Simulation summary

compound; space group; functional; remark; net moment [μB per atom]
trigonal GeSiTa; No. 153; r2SCAN meta-GGA; -; 0.0
orthorhombic FHf2InO5; No. 44; HSE06 hybrid DFT; -; 0.0
orthorhombic AgIn3Te5; No. 21; r2SCAN meta-GGA; -; 0.0
cubic rubidium aluminate; No. 227; r2SCAN meta-GGA; -; 0.0
tetragonal O6ReSr2Ti; No. 87; r²SCAN+U; -; 0.0
Ni3Sb2S2; C2/m; r2SCAN meta-GGA; -; 0.0
LaAuSb; P63/mmc; r2SCAN meta-GGA; -; 0.0
tetragonal Cu2O4Pb; No. 88; r2SCAN meta-GGA; -; 0.0
monoclinic FNaNi4O4; No. 10; r2SCAN meta-GGA; -; 0.0
triclinic Cr3O8; No. 2; PBE+U; the magnetic order is undecided; 0.0
monoclinic ReS6Ta3; No. 6; r2SCAN meta-GGA; -; 0.0
tetragonal BaNb7O9; No. 123; r2SCAN meta-GGA; -; 0.0
hexagonal LiPoTl; No. 186; r²SCAN+rVV10; -; 0.0
cubic Ba2KTl; No. 225; r2SCAN meta-GGA; -; 0.0
Tm2Ir3Al; R-3m; r2SCAN meta-GGA; 4f moments left out; 0.0
tetragonal NPtSc; No. 129; r2SCAN meta-GGA; -; 0.0
triclinic BrH2IO2; No. 2; PBE+D3; -; 0.0
orthorhombic ordered CuHgSeI0.5Br0.5; No. 51; HSE06+D3; -; 0.0
triclinic BaS6Sn2Zn; No. 1; r²SCAN+rVV10; -; 0.0
Ba2C2O; P-3m1; DFT (PBE); -; 0.0
trigonal zirconium phosphite; No. 164; r²SCAN+D4; -; 0.0
SrI2; P42/m; r²SCAN+rVV10; -; 0.0
hexagonal CdSnSr; No. 189; DFT (PBE); -; 0.0
KYbPd2H6; Fm-3m; r2SCAN meta-GGA; -; 0.0
orthorhombic HgNa2Pb; No. 63; r2SCAN meta-GGA; -; 0.0
orthorhombic Co2Y3; No. 58; DFT (PBE); -; 0.0
monoclinic Al2O5Si; No. 11; r2SCAN meta-GGA; -; 0.0
Ag5Pb2O6; C2; r2SCAN meta-GGA; -; 0.0
tetragonal FeLiRbTe2; No. 119; r2SCAN meta-GGA; -; 0.0
orthorhombic ordered PbBr0.5Cl1.5; No. 26; r²SCAN+rVV10; -; 0.0
K2NiF4-type F4K2Mg; -; r2SCAN meta-GGA; -; 0.0
monoclinic CH2NCl5; No. 11; r²SCAN+D4; -; 0.0